Formula, System, Functional, Remark, Result
reaction MoH(Cp)* → Mo(Cp)* + H* on Mo(321), -, harmonic transition-state theory on optB88-vdW//rev-vdW-DF2, the same calculation in rev-vdW-DF2 missed its lab check on barriers, "log10 of the forward rate constant in s⁻¹ at 200 °C 12.0; log10 of the forward rate constant in s⁻¹ at 300 °C 12.2; log10 of the forward rate constant in s⁻¹ at 400 °C 12.4; log10 kb (s⁻¹ per site, unit coverages) at 300 °C 11.2"
reaction Ru(EtCp)(dmpd)* + H* → Ru(dmpd)* + EtCpH* on Ru(0001) precovered with 10.1 H per nm², "1.59 nm² cell, EtCpH: 1-ethylcyclopentadiene, dmpd: 2,4-dimethylpentadienyl", harmonic transition-state theory on optB88-vdW//rev-vdW-DF2, "the same calculation in rev-vdW-DF2 missed its lab check on clean surfaces' barriers; the search may have missed a lower arrangement of the layer; only an estimate, as no saddle converged; may be too fast, as any rise to the separated fragments isn't counted", "log₁₀(k1/s⁻¹), forward step, per site with θ = 1 for each adsorbed reactant, T = 200 °C -5.0; log₁₀(k1/s⁻¹), forward step, per site with θ = 1 for each adsorbed reactant, T = 300 °C -1.7; log₁₀(k1/s⁻¹), forward step, per site with θ = 1 for each adsorbed reactant, T = 400 °C 0.6"